- F-covered Au(111) at a coverage of 27.5 F atoms/nm², starting from the clean surface, in-plane supercell area: 0.87 nm2: r2SCAN+rVV10 (remark: a rebuilt layer, which a real surface needn't reach; from a provisional projection) initial-state average ICOHP of the back bonds to Au left unbroken, for surface Au that gains 1 added F neighbours -0.65 eV, ⟨ICOHP⟩ of intact Au–Au backbonds, after modification, surface Au with 1 added F -0.75 eV
- Al substituting for Ni at the coincidence interface of Pnma NiSi(010) with Ta-terminated WC-type TaN(0001), one solute atom per 1.42 nm², matched at 5:19 surface cells, rotated by 7.4°, TaN strained by 3.5% and -3%: RPBE (remark: the same calculation in r2SCAN missed its lab check; an idealized interface, with no sites tried inside the TaN; the conductor would break within itself first) solute-induced change in the work of separation per solute atom in the Rice-Wang model, solute on the TaN side after fracture (negative = embrittling) 0.33 eV
- amorphous HfO2 with 6.7 OH per nm², band of the torsion of OH bonded to Hf (one mode per cell) at the reacting site before the step O-H* + HfCl4 → O-HfCl3* + HCl, 1.2 nm² cell: r2SCAN+rVV10 (remark: one small patch, and a learned potential made the glass) relative contribution of the named vibration to the band 79 %
- Si(111), with one OH on each top Si atom, ordered monolayer of the silanetriol C10H7F17O3Si (O-H* + R-Si(OH)3 → O-Si(OH)2R* + H2O, R = 1H,1H,2H,2H-perfluorodecyl), 2.23 × 10¹⁴ molecules/cm², 2 per cell: rev-vdW-DF2 (remark: this kind of calculation missed its lab check; the silanes aren't cross-linked) molecular layer thickness, taken as the vertical distance from the uncoated surface's top atom to the layer's top atom, H not counted 10.5 Å
- reaction Rh(MeCp)(chd)* → Rh(chd)* + (MeCp)* on Rh(211), chd: 1,3-cyclohexadiene: r2SCAN+rVV10//rev-vdW-DF2 (remark: the same calculation in rev-vdW-DF2 missed its lab check; an adsorbate's ring lies on the surface, and has nearly left its metal; no saddle, as the path falls straight to the products; the slab's lower magnetic state isn't used) proposed-path barrier height above the adsorbed initial state 0.13 eV
- HfO2/SiO2/strained-Si0.75Ge0.25(001) stack (Si in-plane lattice parameter), Si dangling bond (backed by two Ge and one Si) with added Cl (charge 0; 0.1 Å into the Si0.75Ge0.25 from the Si0.75Ge0.25/SiO2 interface at the channel's lower face; nearest its centre are Cl at 1.0 Å, Si at 1.0 Å and Ge at 2.7 Å) in a stack: PBEsol on HSE06 geometries (remark: atoms' shifts narrowly missed their lab check; one small model of the interface; the alloy is an ordered stand-in) initial-state Si 2p XPS shift produced by the defect at a single atomic site 1.0 Å from its center 0.73 eV, average initial-state Ge 2p BE shift due to the defect for 2 atoms 2.7 Å from its center -0.03 eV, initial-state Si 2p XPS shift produced by the defect at a single atomic site 3.3 Å from its center 0.20 eV, defect-induced O 1s XPS binding energy shift in the initial-state approximation, averaged over the 2 atoms forming the lower-valued of 2 sets located 3.3 Å from the center of the defect -0.06 eV, defect-induced chemical shift of the oxygen 1s binding energy (initial state, one atom, higher-valued of 2 environments at 3.3 Å from the defect centre) 0.04 eV, initial-state Si 2p XPS shift produced by the defect at a single atomic site 3.5 Å from its center 0.03 eV
- (0001) face of hexagonal-phase La2O3 after hydroxylation, with OH at an areal density of 10.0 nm⁻², F atom (bonded to Mo; accepting an H bond from O; one of 4 alike) of intact adsorbed MoF6, coverage = 0.83/nm2: HSE06 ΔSCF on r2SCAN+rVV10 geometries (remark: not checked against measurements; one of several forms of this termination; the surface is metastable, as it has a lower form; a bond of the surface opens; a little less sure, as it converged slowly) chemical shift ΔE_b of the fluorine 1s binding energy relative to fluorine bonded to molybdenum in MoF6 vapour -4.57 eV
- α-cristobalite SiO2(101) with 4.9 single silanols per nm², band of the O-C stretch of CH3 bonded to O (the lower in wavenumber of 2 such; one mode per cell) at the reacting site after the step Hf-O-H* + Ti(OMe)4 → Hf-O-Ti(OMe)3* + MeOH (earlier: HfCl4 binds at O-H and loses Cl as HCl, then H2O replaces the grafted group's Cl with OH, releasing HCl (three times)), 1.6 nm² cell: rev-vdW-DF2 (remark: the product may have lower forms) average length of the stretching bonds 1.426 Å
- polar orthorhombic (Pca21) ZrO2, clamped to the polar phase's (101) plane at +2% biaxial strain, in its own lowest orientation: r2SCAN+rVV10 (remark: not checked against measurements) film energy relative to the polar orthorhombic phase (Pca2_1) film 0.0 meV per formula unit
- GaP, point defect Os_{Ga}, charge 0, spin 1/2, about C3v symmetry, nucleus: P with 1 Os at 2.30 Å and 3 Ga at 2.37 Å, 2.3 Å from the atom with the most spin: r2SCAN on HSE06 geometries Voronoi atomic spin population ρ 0.113 electrons
- bare TiSi2 (001) substrate (C54 phase), surface Ti atom (bonded to H and 8 Si, and to C and Zn of the adsorbate; 0.1 Å above the adsorbate-free surface's top heavy atom; one of 2 alike) beside intact adsorbed ZnMe2, coverage = 0.64/nm2: r2SCAN on r2SCAN+rVV10 geometries (remark: the thin slab distorts; the surface is metastable, as it has a lower form) ground-state partial charge on Ti from Bader analysis 1.32 e, Ti Bader charge (core-hole state, incl. hole charge) 0.92 e
- twin boundary on (44-81) in WC-type TaN: RPBE (remark: not checked against measurements; a lower structure may exist) grain boundary energy 2.281 J m⁻²
- second transition state in the aqueous cleavage of the Si-Si bond of Si(OH)-Si at a corner of a ten-atom cage cut from silicon and capped with H, as on a (111) face (a cluster model of silicon) by OH⁻, 3 further explicit waters, etchant at 1 mol/L, associative path; at this point: Si-Si breaks and H transfer: B3LYP-D4/C-PCM internuclear distance of the scissile Si–Si bond to the leaving group 4.130 Å, imaginary-mode frequency ν_i (magnitude) 1064 1/cm
- inward hopping of N atoms at the stepped (321) facet of Mo, N coverage 5.4 nm⁻² (3 per cell), least strongly bound atom, lowest-energy subsurface site at depth ≤ 2.15 Å → lowest-energy site at depth 2.15–4.3 Å, others stay on the surface: rev-vdW-DF2 + harmonic transition-state theory (remark: not checked against measurements) rate constant at 200 °C expressed as log₁₀(k/s⁻¹) -4.1, rate constant at 300 °C expressed as log₁₀(k/s⁻¹) -1.1, rate constant at 400 °C expressed as log₁₀(k/s⁻¹) 1.0
- rutile TiO2 (P42/mnm), point defect Pt_{Ti}, overall spin moment 0 μB when the defect charge is 0, 1 μB when it is -1: r2SCAN + one-dimensional multiphonon theory with HSE06 coupling (remark: depends on the cell's size; from an extrapolated curve; such values missed their lab check badly, and real capture can be far faster) σ_n(T = 300 K) for direct multiphonon capture of an electron at a defect of charge 0 4.5e-16 cm²
- amorphous InZnO_x (In/Zn = 1/3), O atom (bonded to 1 In and 3 Zn; 3.53 Å from the defect) at an O vacancy (charge +2; the missing O was bonded to 1 In and 3 Zn; nearest metals Zn at 2.3 Å, Zn at 2.3 Å, Zn at 2.5 Å, In at 2.5 Å and Zn at 3.1 Å): HSE06 on r2SCAN geometries (remark: such values missed their lab check; a learned potential made the glass; includes a lasting rearrangement of the glass) ¹⁷O quadrupole coupling constant (C_Q) -3.05 MHz